First-principles data

1. RhNiAl2 in P4/mmm, ε_[001] = -1.2%, uniaxial: PBE average lateral strain 0.492 %
2. β-GaS in P6_3/mmc, ε_[1-100] = +1.5%, uniaxial: PBE+D3(BJ) average lateral strain -0.308 %
3. Ge2PbC3 in P3m1, ε_[0001] = -0.75%, uniaxial: r2SCAN average lateral strain 0.118 %
4. Ba3BPO7 in P6_3mc, ε_[0001] = +1.5%, uniaxial: r2SCAN average lateral strain -0.323 %
5. Pd5CdAs in P4/mmm, -2.25% uniaxial strain along [001]: PBE average lateral strain 0.828 %
6. ordered Co2Hf0.5Zr0.5Si2 in P4/mmm, ε_[110] = +3.6%, uniaxial: r2SCAN average lateral strain -0.816 %
7. Hf5CN4 in I4/mmm, ε_[110] = -3%, uniaxial: PBE average lateral strain 0.484 %
8. ScTaPd6 in P4/mmm, +1.5% uniaxial strain along [001]: PBEsol average lateral strain -0.465 %
9. CoNi4Si10 in R-3m, ε_[0001] = +2%, uniaxial: PBEsol average lateral strain -0.481 %
10. 2H-LiNbS2, ε_[11-20] = -1.2%, uniaxial: PBEsol average lateral strain 0.275 %
11. alpha-Si3N4, ε_[1-100] = -3%, uniaxial: PBEsol average lateral strain 0.786 %
12. SrBi2O6 in P-31m, ε_[0001] = -3%, uniaxial: PBEsol average lateral strain 0.575 %
13. SnSi5C6 in P3m1, ε_[0001] = -3%, uniaxial: PBEsol average lateral strain 0.404 %
14. MgCd3S4 in R3m, +1.6% uniaxial strain along [0001]: PBEsol average lateral strain -0.488 %
15. LiFeP in P4/nmm, ε_[001] = +3%, uniaxial: r2SCAN average lateral strain -0.444 %
16. TaWC2 in R-3m, ε_[0001] = +2.4%, uniaxial: PBE average lateral strain -0.689 %